Simulation summary

Compound, Method, Remark, Activation barrier with respect to the separately adsorbed reactants [eV]
reaction Ir(C2H4)2(Cp)* + O* → Ir(cyclo[CCHCHCHCH])(C2H4)2* + OH* on Ir(100), RPBE//rev-vdW-DF2, a lower minimum lies just before the saddle; DFT didn't follow the whole path, 0.37